Simulation summary

formula & space group & system & theory & transverse speed of sound in a polycrystal [km/s] & elastic Debye temperature [K] \\
\hline
ordered Hf₀.₅Zr₀.₅Ga & No. 5 & - & PET-MAD-S 1.6 (machine-learned potential) & 2.818 & 349.7 \\
CaLa₃Pt₂Si₂ & No. 8 & - & PET-MAD-S 1.6 (machine-learned potential) & 1.691 & 192.9 \\
ordered Mg₀.₅Hg₀.₅S & No. 15 & - & DFT (r2SCAN) & 1.599 & 189.3 \\
YPd & Cmcm & - & DFT (r2SCAN) & 1.966 & 234.0 \\
Sc₂CrMnCSi₂ & No. 8 & Cm site ordering, fraction of unlike pairs = 33% & MACE-MPA-0 (machine-learned potential) & 3.920 & 536.0 \\
Ag3AuIn8 & I4/m & - & PET-MAD-S 1.6 (machine-learned potential) & 1.200 & 143.1 \\
ZnGd₃O & No. 166 & - & DFT (r2SCAN) & 2.355 & 279.2 \\
Cd₂Ru₃O₈ & No. 12 & - & DFT (PBEsol) & 2.445 & 359.2 \\
La₂RhPdB₂N₂ & No. 21 & - & PET-OMat-S (machine-learned potential) & 2.846 & 390.1 \\
MnCrP2 & P63/mmc & on the lattice of MnWP2 & DFT (PBEsol) & 4.040 & 560.8 \\
lithium sulfide & No. 194 & - & DFT (r2SCAN) & 3.934 & 517.8 \\
GdSiO & No. 12 & - & DFT (r2SCAN) & 3.276 & 414.4 \\